crystal, symmetry, theory, E_f [eV per atom]
TaNbC, P3m1, r²SCAN, -0.64